Computed values

Formula	System	Functional	Atomic spin population (Voronoi partitioning) [electrons]	d-orbital spin population in the atom's PAW sphere [electrons]
baddeleyite-type HfO₂	(Ca_Hf–W_Hf) defect complex, charge -2, spin 1, about C1 symmetry, nucleus: Hf with 7 O at 2.06 to 2.25 Å, 3.41 Å from the atom with the most spin	hybrid DFT (HSE06)	0.004	0.003